Calculated properties

We ran r2SCAN+rVV10 on the (100) surface of K3NaMg2Si2O8 (space group P-4) and found that its surface energy is 1.1 J/m². We ran DFT-r2SCAN on the (100) surface plane of GaN (space group #136) and found that its surface energy is 1.3 J/m². We ran DFT-r2SCAN on the (101) surface of Pt2HgCd (space group I4/mmm) and found that its surface energy is 1.1 J/m². When the (112) surface plane of AgGaMgSe3 (space group #8) is calculated with DFT-r2SCAN, the surface energy is 0.4 J/m². We ran r2SCAN+rVV10 on the (110) surface plane of HgMg3Te4 (space group #121) and found that its surface energy is 0.4 J/m². We ran DFT-r2SCAN on the (201) surface plane of La2O4 (space group #12) and found that its surface energy is 0.8 J/m². We ran DFT-r2SCAN on the (201) surface plane of Bi8F6Ti (space group #12) (remark: perhaps lowered by a distortion) and found that its surface energy is 0.1 J/m². When the (021) surface of C5H8ON2F4 (space group C2/c) is calculated with r2SCAN+rVV10, the surface energy is 0.2 J/m². We ran r2SCAN+rVV10 on the (0001) surface plane of InSe2Y (space group #166) and found that its surface energy is 0.2 J/m². When the (213) surface plane of O6Pb2Ti (space group #136) is calculated with r2SCAN+U, the surface energy is 1.2 J/m². We ran DFT-r2SCAN on the (001) surface plane of Al11NO15 (space group #1) and found that its surface energy is 1.6 J/m². We ran DFT-PBEsol on the (111) surface plane of Al2Co (space group #225) (non-spin-polarized) and found that its surface energy is 1.6 J/m².